Simulation summary

CoVS4 (Cmmm) | GGA-PBE | E_f: -0.51 eV/atom
Rb2KMn2F7 (I4/mmm) | PBE+U | E_f: -3.02 eV/atom
SrTeO3 (P21/m) | r²SCAN (remark: doubtful: it includes the strain energy of another functional's geometry) | E_f: -2.13 eV/atom
SnSi2O6 (C222) | MACE-MPA-0 (machine-learned potential) | E_f: -2.45 eV/atom
ScIn2AlO6 (P-6m2) | MACE-MPA-0 (machine-learned potential) | E_f: -2.53 eV/atom
Sn2CdZnO4 (P4/mmm) | PW91 (remark: doubtful: it includes the strain energy of another functional's geometry) | E_f: -0.87 eV/atom
Pb2LaTaO6 (P4/mmm) | GGA-PBE | E_f: -1.98 eV/atom
TiWO5 (I4mm) | LAK (remark: doubtful: it includes the strain energy of another functional's geometry) | E_f: -2.63 eV/atom